Calculated properties

Si0.5Ge0.5(100)-(2×1), with one Cl on each dimer atom, etch step (*Si)SiCl3 + *Ge-Cl → *Si-*Ge + SiCl4(g), where the two that stay were already bonded before the step (SiCl4 leaving, with a neighbour's Cl; once the site has reacted with 2 Cl2), at the Si that starts bonded to Cl at 2.05, Cl at 2.05, Cl at 2.06 and Si at 2.46 Å, whose 2.46 Å bond breaks, 1.22 nm² cell by HSE06-D3(BJ)//r2SCAN+rVV10 (remark: r2SCAN+rVV10 missed its lab check on barriers; includes the strain of a crowded layer; may include the relief of strain in an etched pit; one random arrangement of the alloy) → Ea,rev (from adsorbed products) 1.33 eV